DFT results

At the HSEsol level, TaV2S6 (space group R-3) shows a theoretical E_gap of 0.00 eV. According to HISS, GeSiCSn (space group Cc) (at 5 GPa) has a theoretical E_gap of 0.72 eV. According to DD-RSH-CAM+SOC, monoclinic Cs₅HBrF₃ (space group Cm, #8) has a theoretical E_gap of 6.44 eV. At the DFT-HSE06 level, cubic MgSiF₆ (space group Fm3̄m, #225) shows a theoretical E_gap of 10.00 eV. At the WC level, tetragonal PdNbSi (space group I4mm, #107) shows a theoretical E_gap of 0.00 eV. At the DFT-HSE06 level, tetragonal B₂NP (space group I4̄2d, #122) (under 1.5 GPa pressure) shows a theoretical E_gap of 3.43 eV. According to DD-PBE0, hexagonal AlNaAsH (space group P6₃mc, #186) has a theoretical E_gap of 3.03 eV. At the BEEF-vdW level, cubic ordered CsSr₀.₅Ca₀.₅Br₃ (space group Fm3̄m, #225) shows a theoretical E_gap of 4.39 eV. According to optB88-vdW, orthorhombic Mo₄CoNb (space group Cmm2, #35) (with the lattice vectors of NbWMo₄) has a theoretical E_gap of 0.00 eV. At the DFT-HSE06 level, hexagonal ZrTaN₂ (space group P6̄2m, #189) shows a theoretical E_gap of 0.00 eV. According to DFT-PBEsol, NaTe (space group R3m) (remark: doubtful: the gap is so narrow that the bands may be crossed or inverted) has a theoretical E_gap of 0.05 eV. At the rVV10 level, triclinic InSe (space group P1̄, #2) shows a theoretical E_gap of 0.60 eV. As measured, InSe (phase not stated) has a band gap of 1.26 eV (bulk). According to DFT-HSE06, orthorhombic ZnCs₂Cl₃F₂ (space group Amm2, #38) has a theoretical E_gap of 0.00 eV. According to DFT-PBEsol, rhombohedral Ga₇PAs₅Sb (space group R3m, #160) has a theoretical E_gap of 0.00 eV. According to HSE12s, FeCo2PdN (space group P4/mmm) has a theoretical E_gap of 0.00 eV. According to M06, trigonal Al₂SrC₂ (space group P3̄m1, #164) (+1% biaxial strain in (0001), no Poisson relaxation) has a theoretical E_gap of 1.94 eV. According to DFT-PBEsol, monoclinic TiNbGe₂ (space group P2/m, #10) has a theoretical E_gap of 0.00 eV. At the DFT-HSE06 level, tetragonal Ag₂Li₄La (space group I4/mmm, #139) (with the lattice vectors of LaPd₄Ag₂) shows a theoretical E_gap of 0.00 eV. At the r2SCAN+rVV10 level, tetragonal AgCuBeGeSe₄ (space group I4̄, #82) (remark: doubtful: the gap is so narrow that the bands may be crossed or inverted) shows a theoretical E_gap of 0.07 eV. At the DFT-r2SCAN level, orthorhombic NiIrW₂ (space group Pmmm, #47) shows a theoretical E_gap of 0.00 eV. According to DFT-PBEsol, rhombohedral Sn₂Ni₃Cu₂ (space group R3̄m, #166) has a theoretical E_gap of 0.00 eV. According to DFT-HSE06, tetragonal IrMo₂Si₃ (space group P4/mmm, #123) ((110) biaxial strain, ε = +1%) has a theoretical E_gap of 0.00 eV. At the PBE0 level, cubic perovskite CsCaBr3 (space group Pm-3m) (+0.5% uniaxial strain along [001]) shows a theoretical E_gap of 6.38 eV. At the HSEsol level, orthorhombic SiC (space group Cmmm, #65) (under 6 GPa pressure) shows a theoretical E_gap of 0.00 eV. In the lab, SiC (6H, P63mc) at ambient pressure shows a band gap of 3.02 eV (298 K).